| Crystal | System | Functional | Remark | Result |
|---|---|---|---|---|
| fluorinated rutile SnO2(110), with 4.7 terminal F and 4.7 bridging F per nm² | etch step *SnF2 + HCl(g) → *SnF2-Cl + H (on 1 O) (HCl splitting its H-Cl bond), at a site with one Sn that starts bonded to O at 2.02, O at 2.02, O at 2.03, O at 2.03, F at 2.08 and F at 2.08 Å, 1.29 nm² cell | RPBE//r2SCAN+rVV10 | not checked against measurements; may be too low, as electrons may enter the slab's coarsely sampled conduction band; sensitive to the slab's thickness | activation barrier (from the adsorbed state) 1.76 eV; overall barrier (largest rise from any state to a later one) 1.82 eV |
| dimerized Ge(100)-(2×1), θ(H) = 1 ML, one H on every dimer atom | reaction Ge-H* + ZrCl4 → Ge-ZrCl3* + HCl (ligand exchange on a hydrogen-ended surface), 1.28 nm² cell | r2SCAN+rVV10 | not checked against measurements | activation barrier (from the adsorbed state) 1.41 eV; transition-state energy (relative to the separated reactants) 0.84 eV; reverse barrier (from the adsorbed products) 0.19 eV; overall barrier (largest rise from any state to a later one, desorption included) 1.65 eV |